Calculated properties

1. Sc4Rh in #87: r²SCAN net spin moment 0.00 μ_B/atom